lattice diffusion of Bi in fcc Rh
functional: DFT-PBEsol
remark: the same calculation in r2SCAN missed its lab check
energy of substitutional Bi relative to the lowest-energy Bi configuration there: 0.00 eV
energy of the Bi_Rh–v_Rh pair above the most favourable Bi configuration there: 1.40 eV

wurtzite AlN in P63mc, Be on Al's site next to Sc on Al's site, charge 0, spin 1/2, about C1 symmetry, nucleus: Al with 4 N at 1.87 to 1.90 Å, 1.88 Å from the atom with the most spin, the lower in isotropic coupling's size of 2 such
functional: DD-PBE0 on HSE06 geometries
remark: the isotropic part lacks core polarization
a_iso(²⁷Al): -27.4 MHz
b(²⁷Al) = (A∥ − A_iso)/2: 1.08 MHz

reaction SiH2Cl2* → SiHCl2* + H* on Si-terminated C54-TiSi2(111) precovered with 3.9 (Cp) per nm², slab cell with a surface area of 1.82 nm²
functional: harmonic transition-state theory on optB88-vdW//rev-vdW-DF2
remark: the same calculation in rev-vdW-DF2 missed its lab check on clean surfaces' barriers; the layer has a lower arrangement that the search missed; the barrier may be too high, as the path starts above the reactants' lowest state; the surface itself rearranges; the layer rearranges into a higher form than its reference, and a lower one may exist; the saddle is mainly another motion than the bond's breaking
log10 of the forward rate constant in s⁻¹ at 200 °C: 1.2
log10 of the forward rate constant in s⁻¹ at 300 °C: 2.9
log10 of the forward rate constant in s⁻¹ at 400 °C: 4.1
log10 of the unblocked reaction probability per gas-surface encounter at 300 °C (no blocking by the layer): -9.1

an adlayer of EtCp on Al-terminated Ni2Al3(10-11), 1.93 nm² cell
functional: rev-vdW-DF2
Φ at 2.1 adsorbates per nm²: 3.38 eV
mean Bader charge per adsorbate at 2.1 per nm²: -1.99 e
Φ at 2.6 adsorbates per nm²: 3.53 eV
mean Bader charge per adsorbate at 2.6 per nm²: -1.27 e
Φ at 3.1 adsorbates per nm²: 3.48 eV
mean Bader charge per adsorbate at 3.1 per nm²: -1.19 e

HF-mediated Si–N bond cleavage in the Si(OH)3-NHSiH3 cluster model of SiN_x in water, +1 explicit H2O, [etchant] = 1 M, associative route
functional: ωB97M-V/SMD//B3LYP-D4
remark: this method missed its lab check; the change with temperature is unreliable; ωB97M-V's Si-N barriers are far below those from measured etch rates
maximum Gibbs energy rise from the reactants or any minimum to a later transition state at 80 °C: 70.9 kJ mol⁻¹
log10 of the per-bond transition state theory rate in s⁻¹ at 80 °C in 1 M etchant: 2.4

splitting of surface-bound Ni(CH2CHCH2) into surface-bound Ni(CH2CHCH) and one hydrogen adatom on the nickel/silicon-terminated (010) face of NiSi (b the shortest axis, c the longest)
functional: RPBE//rev-vdW-DF2
remark: this method puts whole depositions too far uphill
reaction energy relative to isolated adsorbed species, without coadsorbate interactions: 0.22 eV

the reaction cyclo[CH2CH2CH2CHCH]* → cyclo[CH2CH2CHCHCH]* + H* on Al/Ru-terminated RuAl(110)
functional: r²SCAN+rVV10//rev-vdW-DF2
remark: not checked against measurements; the slab's lower magnetic state isn't used
reaction energy relative to isolated adsorbed species, without coadsorbate interactions: -0.43 eV

ferroelectric orthorhombic HfO2, nearest-neighbor C_O–Si_Hf pair, charge -2, at a 4-fold site of O, C1 symmetry, local vibrational mode: the highest of 2, mainly a stretch of Si-C
functional: HSE06 at r²SCAN's lattice
remark: its lab check passed, but had no case like this
wave number within the harmonic approximation: 858 1/cm

amorphous In-Ga oxide (In:Ga = 1:2), O atom (bonded to 1 In and 2 Ga; 3.93 Å from the defect) at an O vacancy holding one H (charge -1; as H on metal; the missing O was bonded to 3 Ga; nearest metals Ga at 1.6 Å, Ga at 2.1 Å, Ga at 2.9 Å, In at 3.1 Å and In at 3.4 Å)
functional: HSE06 on r²SCAN geometries
remark: such values missed their lab check; a learned potential made the glass; metals trap two of the electrons, and in HSE06 such forms are almost never as stable as charge +1; includes a lasting rearrangement of the glass
¹⁷O quadrupolar coupling constant C_Q: 5.06 MHz

3C-SiC in F-43m, Ag_Si defect, 3C polytype, charge -2, spin 1/2, about C3v symmetry, nucleus: C with 4 Si at 1.87 to 1.90 Å, 6.4 Å from the atom with the most spin, mean of 3 alike
functional: DFT-HSE06
¹³C isotropic hyperfine parameter a_iso: 8.62 MHz
dipolar ¹³C hyperfine coupling constant T (A∥ = a_iso + 2T): 1.31 MHz
Voronoi atomic spin population ρ: 0.012 electrons
net s-electron spin within the atom's projector augmented-wave sphere: 0.001 electrons
p-projected spin magnetization within the atom's PAW sphere: 0.007 electrons

bare α-Al2O3(1-102), O atom (in C5H7O2; bonded to C, and to Al of the surface; accepting an H bond from O; one of 2 alike) of reacted acetylacetone (enol) (split into C5H7O2 (on Al) and H (on O)), coverage 0.82 per nm²
functional: PBEsol ΔSCF on r²SCAN+rVV10 geometries
remark: other products may be lower
O 1s binding energy (referenced to the vacuum level of the adsorbate-free surface, calibrated to one measured line): 537.05 eV
binding energy offset of the oxygen 1s photoemission peak from the substrate's own peak: 0.93 eV

α-cristobalite SiO2(101) with 4.9 single silanols per nm², band of the O-H stretch of hydrogen-bonded OH bonded to Hf and Si (one mode per cell) at the reacting site before the step O-HfI3* + NH3 → O-HfI2(NH2)* + HI (earlier: HfI4 binds at O-H and loses I as HI), 1.6 nm² cell
functional: DFT-PBEsol
remark: not checked against measurements; rough, from few k-points
IR intensity per cell summed over both in-plane directions: 1000 km/mol

TaC in Fm-3m, Y dissolved, rich limits from the elemental reference phases or the onset of spontaneous vacancy formation, neglecting secondary compound phases
functional: DFT-r2SCAN
remark: this method missed its lab check
equilibrium activation energy Q for diffusion via Ta vacancies in the Ta-rich limit, measured from its lowest-energy site: 8.00 eV
equilibrium activation energy Q for diffusion via Ta vacancies in the C-rich limit, measured from its lowest-energy site: 7.37 eV

wurtzite ZnO in P63mc, F on O's site next to a vacancy of Zn, net spin 1 μB at charge 0 and 0 μB at charge -1
functional: DD-r²SCAN
remark: such values missed their lab check
classical (Franck-Condon) emission energy for radiative electron capture at charge 0: 1.10 eV
vertical photoionization energy for electron emission from charge state -1: 2.82 eV
vertical emission energy for radiative capture of a hole by the defect in charge state -1: 0.53 eV
Franck-Condon photoionization energy for hole release from charge 0: 2.25 eV

diamond cubic Si in Fd-3m, S on Si's site next to Te on Si's site, charge +1, spin 1/2, about Cs symmetry, nucleus: Te with 3 Si at 2.56 to 2.57 Å, part of the defect, 4.04 Å from the atom with the most spin
functional: DD-PBE0 on HSE06 geometries
remark: probably depends on the cell's size; sensitive to the k-mesh
Voronoi atomic spin population ρ: 0.013 electrons

reaction 5 MoOCl4(g) + 13/2 Si2H6(g) → Mo5Si3(s) + 5 SiCl4(g) + 5 SiO(g) + 39/2 H2(g)
functional: rev-vdW-DF2
remark: this method missed its lab check, putting depositions too far uphill
ΔEel for the reaction: -9.63 eV
ΔG at 200 °C with each gas at 1 bar: -19.77 eV
ΔG at 300 °C with each gas at 1 bar: -21.68 eV
ΔG at 400 °C with each gas at 1 bar: -23.61 eV